At the PBEsol level, W<sub>2</sub>B (ditungsten boride) (I4/mcm, no. 140) shows a DOS within ~0.4 eV of E<sub>F</sub> of 0.542 states/eV per atom. According to MS1, Mn<sub>2</sub>IrCo<sub>2</sub>NiGa<sub>2</sub> (P-4m2, no. 115) has a DOS within ~0.4 eV of E<sub>F</sub> of 0.439 states/eV per atom, a spin polarization around the Fermi energy of 49.27 % and a maximum site-projected spin moment of 3.289 Bohr magnetons. At the PBEsol+D3(BJ) level, neutral antisite Ba on the Ca sublattice in BaCaMgZn (F-43m, no. 216) (32 atoms/cell) shows a DOS within ~0.4 eV of E<sub>F</sub> of 0.858 states/eV per atom. At the HSE06 level, Ba<sub>6</sub>NiCu (P-31c, no. 163) shows a DOS within ~0.4 eV of E<sub>F</sub> of 0.784 states/eV per atom. At the vdW-DF3-opt2 level, Ag-site Cu in AgGa<sub>2</sub>Se<sub>4</sub> (P-42m, no. 111) (sublattice concentration 1/4) shows a DOS within ~0.4 eV of E<sub>F</sub> of 0.438 states/eV per atom. At the SCAN+rVV10 level, Bi substituting for Hf (next to 3 C and 3 N) in Hf3Zr2C2N3 (C2/m) (1 in 9) shows a DOS within ~0.4 eV of E<sub>F</sub> of 0.222 states/eV per atom. According to PBEsol, neutral antisite Se on the S sublattice in Y<sub>6</sub>PSe<sub>3</sub>S<sub>2</sub> (C2/m, no. 12) (36 atoms/cell) has a DOS within ~0.4 eV of E<sub>F</sub> of 0.385 states/eV per atom. At the PBEsol level, Ga-site Cd in Ta<sub>4</sub>ZnGaC<sub>2</sub> (P-6m2, no. 187) (sublattice concentration 1/4) shows a DOS within ~0.4 eV of E<sub>F</sub> of 0.346 states/eV per atom.